Calculated properties

We ran HSE06 on Ba(OH)Cl (Pnma) and found that its calculated lowest direct bandgap is 6.60 eV and its bandgap calculated with spin–orbit coupling (SOC) is 6.58 eV. When CaHgF6 (R-3) is calculated with HSE06, the calculated lowest direct bandgap is 3.23 eV and the bandgap calculated with spin–orbit coupling (SOC) is 2.39 eV. We ran HSE06 on K2CoAgH6 (P-3m1) and found that its calculated lowest direct bandgap is 3.37 eV and its bandgap calculated with spin–orbit coupling (SOC) is 3.37 eV. We ran HSE06 on Cr2TcAsO6 (P1) and found that its calculated lowest direct bandgap is 2.03 eV. When Rb4Au2IBr (P2/m) is calculated with r2SCAN+rVV10, the calculated lowest direct bandgap is 3.15 eV and the bandgap calculated with spin–orbit coupling (SOC) is 3.07 eV. When DyYS2Br2 (Pmm2) is calculated with HSE06 (remark: 4f levels left out), the calculated lowest direct bandgap is 3.80 eV. When FeTa2O6 (P2) is calculated with r2SCAN+U, the calculated lowest direct bandgap is 1.67 eV and the bandgap calculated with spin–orbit coupling (SOC) is 1.59 eV. We ran HSE06 on Tl2ScIO8 (Cmmm) and found that its calculated lowest direct bandgap is 2.02 eV, its bandgap calculated with spin–orbit coupling (SOC) is 1.67 eV and its calculated minimum direct band gap with spin-orbit coupling is 2.02 eV. We ran HSE06 on Cs3TlW2S8 (P-3m1) and found that its calculated lowest direct bandgap is 2.73 eV, its bandgap calculated with spin–orbit coupling (SOC) is 2.43 eV and its calculated minimum direct band gap with spin-orbit coupling is 2.45 eV. When KCaTmBr6 (P-31c) is calculated with HSE06 (remark: 4f levels left out), the calculated lowest direct bandgap is 5.94 eV. We ran HSE06 on C8H12Cl2CuN6 (P21/c) and found that its calculated lowest direct bandgap is 4.08 eV. When ordered SnI0.5Cl1.5 (C2/m) is calculated with HSE06, the calculated lowest direct bandgap is 3.21 eV, the bandgap calculated with spin–orbit coupling (SOC) is 3.00 eV and the calculated minimum direct band gap with spin-orbit coupling is 3.05 eV.